r2SCAN+rVV10 gives the reaction [C5HF6O2]* + Hf(NMe2)4 → NMe2* + [C5HF6O2]Hf(NMe2)3 (Hf(NMe2)4 = tetrakis(dimethylamido)hafnium) at a full inhibitor layer of hexafluoroacetylacetone (enol) (bound by Hhfac + NH2* → C5HO2F6* + NH3; 1.7 per nm²) on a-Si3N4 with an areal density of 4.3 per nm² for NH2 and 4.3 per nm² for NH (A = 1.16 nm² per cell) (remark: one patch of a glass that a learned potential made; the slab has a lower form) a reacting Hf-O distance at the transition state of 3.89 Å, a reacting N-Si distance at the transition state of 2.47 Å, a reacting Hf-N distance at the transition state of 2.22 Å and a reacting O-Si distance at the transition state of 1.78 Å.